r²SCAN ΔSCF on r²SCAN+rVV10 geometries gives a surface Y atom (bonded to 5 O, and to Cl of the adsorbate; 1.3 Å below the adsorbate-free surface's top heavy atom; one of 2 alike) beside intact adsorbed MoO2Cl2 on bare bixbyite Y2O3(111) (coverage 0.52 per nm²) (remark: its lab check passed, but had no case like this; partly dissociated, with a bond stretched by over 18%; its calibration, in a metal, may not carry over; at best metastable, as a reacted form is lower; less sure for a transition metal in a compound) an Y 3d5/2 BE (vs. E_vac of the adsorbate-free surface, one-point calibration to experiment) of 161.03 eV.